Computed values

| compound | symmetry | case | functional | total magnetic moment per atom [μB/atom] |
|---|---|---|---|---|
| Ni$_3$VLi$_3$O$_8$ | R$\bar{3}$m | - | DFT (PBE) | 0.3 |
| PtNi2 | P21/m | spins ferromagnetic | r2SCAN meta-GGA | 0.7 |